Compound & Space group & Method & Remark & Result \\
\hline
Y4InN3 & P63/mmc & Boltzmann equation in r2SCAN & without scattering by electrons; metallic, and in good metals electrons carry most of the heat; the lattice part leaves out scattering by electrons, so may be too high & electronic part of the thermal conductivity (WF law, r2SCAN, 300 K) 25.00 W/(m K); r2SCAN anisotropy ratio (max/min) of the lattice thermal conductivity κL at 300 K 2.26; κ_lat along the lowest-conductivity axis (T = 300 K, r²SCAN) 3.46 W/(m K); average lattice thermal conductivity at 300 K from the Boltzmann transport equation with r2SCAN 6.37 W/(m K) \\
CuGeAsTe & R3m & Boltzmann equation in r2SCAN & without scattering by electrons; metallic, and in good metals electrons carry most of the heat; the lattice part leaves out scattering by electrons, so may be too high & electronic part of the thermal conductivity (WF law, r2SCAN, 300 K) 15.00 W/(m K); r2SCAN Boltzmann-transport lattice thermal conductivity anisotropy (highest/lowest direction) at 300 K 1.05; lattice thermal conductivity along the least conductive direction at 300 K (BTE, r2SCAN) 12.30 W/(m K); average lattice thermal conductivity at 300 K from the Boltzmann transport equation with r2SCAN 12.74 W/(m K) \\
orthorhombic Sc1 Te2 & Immm, No. 71 & Boltzmann equation in r2SCAN+rVV10 & without scattering by electrons; metallic, and in good metals electrons carry most of the heat; the lattice part leaves out scattering by electrons, so may be too high & electronic part of the thermal conductivity (WF law, r2SCAN, 300 K) 18.00 W/(m K); r2SCAN Boltzmann-transport lattice thermal conductivity anisotropy (highest/lowest direction) at 300 K 1.27; lattice thermal conductivity along the least conductive direction at 300 K (BTE, r2SCAN) 2.51 W/(m K); direction-averaged lattice thermal conductivity κL at 300 K from dispersion-corrected r2SCAN 2.75 W/(m K) \\
monoclinic As1 Ge1 Te3 & P2_1/m, No. 11 & Boltzmann equation in r2SCAN+rVV10 & without scattering by electrons; metallic, and in good metals electrons carry most of the heat; the lattice part leaves out scattering by electrons, so may be too high & electronic part of the thermal conductivity (WF law, r2SCAN, 300 K) 5.20 W/(m K); r2SCAN Boltzmann-transport lattice thermal conductivity anisotropy (highest/lowest direction) at 300 K 2.95; lattice thermal conductivity along the least conductive direction at 300 K (BTE, r2SCAN) 0.37 W/(m K); average lattice thermal conductivity at 300 K from the Boltzmann transport equation with r2SCAN 0.77 W/(m K) \\
Hf2AlN MAX phase & P6_3/mmc, No. 194 & Boltzmann equation in r2SCAN & without scattering by electrons; metallic, and in good metals electrons carry most of the heat; the lattice part leaves out scattering by electrons, so may be too high & electronic part of the thermal conductivity (WF law, r2SCAN, 300 K) 40.00 W/(m K); r2SCAN Boltzmann-transport lattice thermal conductivity anisotropy (highest/lowest direction) at 300 K 1.73; lattice thermal conductivity along the least conductive direction at 300 K (BTE, r2SCAN) 16.17 W/(m K); average lattice thermal conductivity at 300 K from the Boltzmann transport equation with r2SCAN 24.09 W/(m K) \\
hexagonal Ge1 N2 Sc3 & P6_3/mmc, No. 194 & r²SCAN & without scattering by electrons; metallic, and in good metals electrons carry most of the heat; the lattice part leaves out scattering by electrons, so may be too high & electronic heat conductivity λe at 300 K by the Wiedemann–Franz–Lorenz law 22.00 W/(m K); aa component of the lattice thermal conductivity tensor at 300 K (BTE with r2SCAN force constants) 8.86 W/(m K); BTE-calculated b-direction phonon thermal conductivity κph at 300 K in r2SCAN 8.86 W/(m K); lattice thermal conductivity κL in the c direction at 300 K from the phonon BTE with the r2SCAN functional 5.98 W/(m K); κL (avg., isotopically pure, 300 K, r2SCAN-BTE) 8.08 W/(m K); κL along the highest-κ direction at 300 K (r2SCAN, BTE) 8.86 W/(m K) \\
orthorhombic Ga1 P1 Y2 & Cmcm, No. 63 & Boltzmann equation in r2SCAN & without scattering by electrons; metallic, and in good metals electrons carry most of the heat; the lattice part leaves out scattering by electrons, so may be too high & electronic part of the thermal conductivity (WF law, r2SCAN, 300 K) 19.00 W/(m K); r2SCAN Boltzmann-transport lattice thermal conductivity anisotropy (highest/lowest direction) at 300 K 2.89; lattice thermal conductivity along the least conductive direction at 300 K (BTE, r2SCAN) 4.44 W/(m K); average lattice thermal conductivity at 300 K (r2SCAN) 9.4 W/(m K) \\
tetragonal Cu2 Sc1 & I4/mmm, No. 139 & r²SCAN & metallic, and in good metals electrons carry most of the heat & electronic heat conductivity λe at 300 K by the Wiedemann–Franz–Lorenz law 58.00 W/(m K); Debye velocity vD 2.93 km/s; highest acoustic velocity v_max over all propagation directions 5.82 km/s; minimum sound velocity over all directions 1.75 km/s; acoustic impedance Z (polycrystal) 33.2 MRayl; Cahill–Watson–Pohl κL,min at T = 300 K 0.87 W/(m K) \\
cubic Ga1 Mg3 N1 & Pm-3m, No. 221 & Boltzmann equation in r2SCAN & without scattering by electrons; metallic, and in good metals electrons carry most of the heat; the lattice part leaves out scattering by electrons, so may be too high & electronic part of the thermal conductivity (WF law, r2SCAN, 300 K) 55.00 W/(m K); r2SCAN Boltzmann-transport lattice thermal conductivity anisotropy (highest/lowest direction) at 300 K 1.00; lattice thermal conductivity along the least conductive direction at 300 K (BTE, r2SCAN) 7.96 W/(m K); average lattice thermal conductivity at 300 K (r2SCAN) 7.96 W/(m K) \\
tetragonal Te4 Zr1 & P4/mcc, No. 124 & Boltzmann equation in r2SCAN & without scattering by electrons; metallic, and in good metals electrons carry most of the heat; the lattice part leaves out scattering by electrons, so may be too high & electronic part of the thermal conductivity (WF law, r2SCAN, 300 K) 8.10 W/(m K); r2SCAN Boltzmann-transport lattice thermal conductivity anisotropy (highest/lowest direction) at 300 K 1.62; lattice thermal conductivity along the least conductive direction at 300 K (BTE, r2SCAN) 3.28 W/(m K); average lattice thermal conductivity at 300 K (r2SCAN) 3.96 W/(m K) \\
tetragonal Hf1 Te4 & P4/mcc, No. 124 & Boltzmann equation in the hybrid HSE06 & without scattering by electrons; metallic, and in good metals electrons carry most of the heat; the lattice part leaves out scattering by electrons, so may be too high & electronic part of the thermal conductivity (WF law, r2SCAN, 300 K) 9.30 W/(m K); highest-to-lowest directional ratio of lattice thermal conductivity κl at 300 K obtained by solving the BTE with HSE06 1.69; smallest principal value of the HSE06 BTE lattice thermal conductivity tensor at 300 K 2.84 W/(m K); HSE06 lattice thermal conductivity κ_lat at 300 K, averaged over x, y and z 3.5 W/(m K) \\
Sr3Ta4O12 & Im-3 & Boltzmann equation in r2SCAN & without scattering by electrons; metallic, and in good metals electrons carry most of the heat; the lattice part leaves out scattering by electrons, so may be too high & electronic part of the thermal conductivity (WF law, r2SCAN, 300 K) 52.00 W/(m K); r2SCAN Boltzmann-transport lattice thermal conductivity anisotropy (highest/lowest direction) at 300 K 1.00; lattice thermal conductivity along the least conductive direction at 300 K (BTE, r2SCAN) 6.53 W/(m K); average lattice thermal conductivity at 300 K (r2SCAN) 6.53 W/(m K) \\
Sc2SiS & Cmcm & Boltzmann equation in r2SCAN+rVV10 & without scattering by electrons; metallic, and in good metals electrons carry most of the heat; the lattice part leaves out scattering by electrons, so may be too high & electronic part of the thermal conductivity (WF law, r2SCAN, 300 K) 19.00 W/(m K); r2SCAN Boltzmann-transport lattice thermal conductivity anisotropy (highest/lowest direction) at 300 K 2.03; lattice thermal conductivity along the least conductive direction at 300 K (BTE, r2SCAN) 11.06 W/(m K); average lattice thermal conductivity at 300 K from the Boltzmann transport equation with r2SCAN 18.19 W/(m K); orientationally averaged lattice contribution to the thermal conductivity for a crystallite size of 20 nm at 300 K (vdW-corrected r2SCAN) 6.53 W/(m K) \\
cubic Ga2 Pd1 & Fm-3m, No. 225 & r²SCAN & without scattering by electrons; metallic, and in good metals electrons carry most of the heat; the lattice part leaves out scattering by electrons, so may be too high & electronic heat conductivity λe at 300 K by the Wiedemann–Franz–Lorenz law 57.00 W/(m K); aa component of the lattice thermal conductivity tensor at 300 K (BTE with r2SCAN force constants) 1.77 W/(m K); BTE-calculated b-direction phonon thermal conductivity κph at 300 K in r2SCAN 1.77 W/(m K); lattice thermal conductivity κL in the c direction at 300 K from the phonon BTE with the r2SCAN functional 1.77 W/(m K); κL (avg., isotopically pure, 300 K, r2SCAN-BTE) 1.78 W/(m K); κL along the highest-κ direction at 300 K (r2SCAN, BTE) 1.77 W/(m K) \\
tetragonal Ag1 Pd5 Te1 & P4/mmm, No. 123 & HSE06 & without scattering by electrons; metallic, and in good metals electrons carry most of the heat; the lattice part leaves out scattering by electrons, so may be too high & electronic part of the thermal conductivity (WF law, r2SCAN, 300 K) 77.00 W/(m K); lattice thermal conductivity κa at 300 K (Boltzmann transport, HSE06 hybrid functional) 2.44 W/(m K); bb component of the lattice thermal conductivity tensor at 300 K (BTE with HSE06 force constants) 2.44 W/(m K); lattice thermal conductivity along the c axis at 300 K (BTE, HSE06) 2.84 W/(m K); mean phonon thermal conductivity κph at 300 K for isotopically pure material (Boltzmann transport, HSE06) 2.59 W/(m K); maximum directional lattice thermal conductivity κ_lat at T = 300 K (BTE with HSE06 force constants) 2.84 W/(m K) \\
tetragonal Co1 La1 O1 P1 & P4/nmm, No. 129 & Boltzmann equation in the hybrid HSE06 & without scattering by electrons or spins, k-mesh untested; metallic, and in good metals electrons carry most of the heat; the lattice part leaves out scattering by electrons, so may be too high & electronic thermal conductivity at 300 K from the Wiedemann–Franz law (PBEsol) 26.00 W/(m K); highest-to-lowest directional ratio of lattice thermal conductivity κl at 300 K obtained by solving the BTE with HSE06 4.07; smallest principal value of the HSE06 BTE lattice thermal conductivity tensor at 300 K 5.60 W/(m K); HSE06 lattice thermal conductivity κ_lat at 300 K, averaged over x, y and z 17.08 W/(m K) \\
orthorhombic S1 Sc1 Te1 & Cmcm, No. 63 & r2SCAN+rVV10 & without scattering by electrons; metallic, and in good metals electrons carry most of the heat; the lattice part leaves out scattering by electrons, so may be too high & electronic part of the thermal conductivity (WF law, r2SCAN, 300 K) 20.00 W/(m K); aa component of the lattice thermal conductivity tensor at 300 K (BTE with r2SCAN force constants) 7.98 W/(m K); BTE-calculated b-direction phonon thermal conductivity κph at 300 K in r2SCAN 2.60 W/(m K); lattice thermal conductivity κL in the c direction at 300 K from the phonon BTE with the r2SCAN functional 10.91 W/(m K); κL (avg., isotopically pure, 300 K, r2SCAN-BTE) 7.32 W/(m K); κL along the highest-κ direction at 300 K (r2SCAN, BTE) 10.91 W/(m K) \\
tetragonal Ga1 N1 Sr1 & P4/nmm, No. 129 & r²SCAN & without scattering by electrons; metallic, and in good metals electrons carry most of the heat; the lattice part leaves out scattering by electrons, so may be too high & electronic thermal conductivity at 300 K from the Wiedemann–Franz law (PBEsol) 26.00 W/(m K); aa component of the lattice thermal conductivity tensor at 300 K (BTE with r2SCAN force constants) 2.28 W/(m K); BTE-calculated b-direction phonon thermal conductivity κph at 300 K in r2SCAN 2.28 W/(m K); lattice thermal conductivity κL in the c direction at 300 K from the phonon BTE with the r2SCAN functional 1.20 W/(m K); κL (avg., isotopically pure, 300 K, r2SCAN-BTE) 1.93 W/(m K); κL along the highest-κ direction at 300 K (r2SCAN, BTE) 2.28 W/(m K) \\
cubic Ba3 Nb4 O12 & Im-3m, No. 229 & Boltzmann equation in the hybrid HSE06 & without scattering by electrons; metallic, and in good metals electrons carry most of the heat; the lattice part leaves out scattering by electrons, so may be too high & electronic part of the thermal conductivity (WF law, r2SCAN, 300 K) 39.00 W/(m K); highest-to-lowest directional ratio of lattice thermal conductivity κl at 300 K obtained by solving the BTE with HSE06 1.00; smallest principal value of the HSE06 BTE lattice thermal conductivity tensor at 300 K 8.93 W/(m K); average lattice thermal conductivity at 300 K from the Boltzmann transport equation (HSE06) 8.93 W/(m K) \\
orthorhombic Gd1 Te3 & Cmcm, No. 63 & r2SCAN+rVV10 & without scattering by electrons or spins; metallic, and in good metals electrons carry most of the heat; the lattice part leaves out scattering by electrons, so may be too high & electronic thermal conductivity at 300 K from the Wiedemann–Franz law (PBEsol) 56.00 W/(m K); aa component of the lattice thermal conductivity tensor at 300 K (BTE with r2SCAN force constants) 4.99 W/(m K); BTE-calculated b-direction phonon thermal conductivity κph at 300 K in r2SCAN 0.60 W/(m K); lattice thermal conductivity κL in the c direction at 300 K from the phonon BTE with the r2SCAN functional 5.10 W/(m K); κL (avg., isotopically pure, 300 K, r2SCAN-BTE) 3.68 W/(m K); κL along the highest-κ direction at 300 K (r2SCAN, BTE) 5.10 W/(m K) \\